Calculated properties

Formula & Space group & Case & Functional & Electron work function [eV] \\
\hline
Fe4PdNi5 & Pmmm, no. 47 & (110) facet, film thickness 6.1 Å & r²SCAN & 4.88 \\
Nb8Pd & - & (001) film, about 14 Å thick ({110} on the underlying cubic axes), with Ta for the outermost Nb & HSE & 4.88 \\
MnAlGe & Pnma, no. 62 & (100) facet, film thickness 12.4 Å & r²SCAN & 4.33 \\
Ni8Al & I4/mmm & (001) surface, 5.2 Å film & r²SCAN & 4.93 \\
ordered Zr0.75Ti0.25N & I4/mmm, no. 139 & (100) facet, film thickness 9.0 Å & r²SCAN & 2.04 \\
Zr4CoPd & P4/mcc & (101) surface, 6.2 Å film & SG4 & 3.53 \\
Au3AgCu2 & P4/mmm & (101) surface, 10.9 Å film & r²SCAN+SOC & 4.70 \\
Ca3Ni2Ga4 & C2/m & (010) surface, 8.6 Å film & mBEEF & 3.54 \\
CaScTaIr2 & I-4m2 & (100) surface, 8.7 Å film & MS-B86bl & 3.31 \\
Pd4AuIn & C2/m, no. 12 & (100) facet, film thickness 12.6 Å & MGGAC & 4.50 \\
CuPtSb & Cmce, no. 64 & (001) facet, film thickness 12.9 Å & r²SCAN & 4.74 \\
Sn5Se4 & P2_1/c, no. 14 & (010) facet, film thickness 5.7 Å & HSE & 4.60 \\
BaMgAu2Zn & I-4m2, no. 119 & (100) facet, film thickness 4.3 Å & r²SCAN & 2.80 \\
Ni2AuIn & I-4m2, no. 119 & (100) facet, film thickness 7.6 Å & DFT-LDA & 4.59 \\
FeIrPt6 & I4/mmm & (100) surface, 9.6 Å film & GGA-PBEsol & 5.56 \\
Zr6PdSe2 & P-62m, no. 189 & (10-10) facet, film thickness 19.3 Å & HSE & 3.69 \\